Computed values

SiO2/4H-SiC(1-100) stack, C atom (bonded to 1 C at 1.34 Å and 3 Si at 1.96 to 1.99 Å; bonded to the added C; 0.2 Å into the 4H-SiC from the interface) at interstitial C (charge +1; spin moment 1 μB; 1.1 Å into the amorphous SiO2 from the interface) in a stack
functional: PBEsol ΔSCF on HSE06 geometries
remark: atoms' shifts narrowly missed their lab check; one small model of the interface; the mean of any spin-split line; includes a wider rearrangement of the stack; atoms move off their sites
core-level C 1s binding-energy shift (relative to the same atom without the defect): 1.12 eV

alpha-Al2O3 (R-3c), Ag on Al's site, net spin 2 μB at charge 0 and 1 μB at charge -1
functional: HISS
remark: such values missed their lab check
emission width at 0 K (hole capture at charge -1): 0.65 eV